Simulation summary

VMo2Ir3 (Pmmm); DFT (r2SCAN); wavelength of the dip in R(λ): 720 nm; reflectance at the dip minimum: 60 %
Sr-Ca-Mg compound Sr2Ca3Mg (Cmmm, #65); DFT (r2SCAN); ε_2 at 0.5 eV excluding the intraband (Drude) term: 75; ε_2 at 0.75 eV excluding the intraband (Drude) term: 32; ε_2 at 1 eV excluding the intraband (Drude) term: 18; ε_2 at 1.25 eV excluding the intraband (Drude) term: 13; ε_2 at 1.5 eV excluding the intraband (Drude) term: 8.1; ε_2 at 2 eV excluding the intraband (Drude) term: 4.1
scandium hafnium tantalum carbide (ScHfTa2C4) (P2/m, #10); DFT (r2SCAN); incompressibility: 271 GPa
MoNi2Pt2 (C2/m); DFT (r2SCAN); spectral reflectance R(λ) at 450 nm: 69 %; spectral reflectance R(λ) at 550 nm: 69 %; spectral reflectance R(λ) at 633 nm: 67 %; spectral reflectance R(λ) at 650 nm: 67 %
SrSbO2F (P21/m); DFT (r2SCAN); pressure coefficient of the band gap dE_g/dP: -161 meV/GPa; theoretical hydrostatic deformation potential of the gap (dE_g/dlnV): 4.87 eV; theoretical rate of change of the minimum vertical gap with the natural logarithm of volume: -0.17 eV; bulk modulus −V(∂P/∂V): 30.3 GPa
C16H18O4 (P21/c, #14); r2SCAN+rVV10; formation energy from the elements: -0.23 eV atom⁻¹
barium strontium cobalt oxide (BaSrCoO4) (P21/m, #11); r2SCAN+U shifted to the HSE06 gap; refractive index at 589 nm in a direction 4° from the b axis: 2.00; n (λ = 589 nm, E at 21° to a): 2.05; n at 589 nm along the indicatrix axis 40° from the crystallographic c axis: 2.07
AlGe (Cmc21); DFT (r2SCAN); mean net atomic charge of Al from Bader analysis: 1.73 e; mean net atomic charge of Ge from Bader analysis: -1.73 e
Sc-Co-Al compound Sc3Co2Al (P4/mmm, #123); DFT (r2SCAN); average imaginary part of the interband relative permittivity (800–2500 nm): 27
double perovskite LiSr2ReO6 (Fm-3m, #225); DFT (r2SCAN); Pugh ratio (K/G): 1.74; compressional wave velocity: 5.39 km s⁻¹; transverse wave speed c_T: 3.07 km s⁻¹; average speed of sound: 3.42 km s⁻¹; Debye characteristic temperature: 443 K; minimal lattice thermal conductivity (k_min): 1.2 W/(m·K)
orthorhombic europic fluoride; DFT (r2SCAN); hole effective mass along c: 16 m_0; hole effective mass along the a axis: 31 m_0; hole effective mass along b: 46 m_0
silver zinc antimonide (Ag6ZnSb) (P4/mmm, #123); DFT (r2SCAN); per-atom electron population of the occupied Ag(4d) states: 9.9; band center ε_4d − E_F of occupied Ag states: -4.97 eV; per-atom electron population of the occupied Zn(3d) states: 10; band center ε_3d − E_F of occupied Zn states: -7.66 eV; per-atom electron population of the occupied Sb(5s) states: 1.8; band center ε_5s − E_F of occupied Sb states: -9.48 eV
delta-zinc(II) chloride; r2SCAN+SOC; valence-band Δ_SO: 0.095 eV; VB spin splitting: 0.00 meV; conduction-electron spin splitting: 0.00 meV
rhodium platinum zinc silicide (RhPtZn4Si2) (P-6m2, #187); DFT (r2SCAN); Re(ε) at 633 nm: 8.5; imaginary part of the relative permittivity at 633 nm: 14
Sc-Zr compound ScZr3 (Pmm2, #25); DFT (r2SCAN); nearest-neighbour bond length d(Sc–Zr): 3.17 Å; shortest Zr–Zr bond length: 3.17 Å
C13H14FeO5 (P-1, #2); r2SCAN+SOC; VB spin splitting: 0.00 meV; linear-in-k valence-band spin-splitting parameter: 0.00 eV Å; conduction-electron spin splitting: 0.00 meV; spin-splitting strength α in the conduction band: 0.00 eV Å